According to DFT-r2SCAN, the cubic Rh2FeIn (331) surface (Fm-3m) has an E_vac − E_F of 4.35 eV.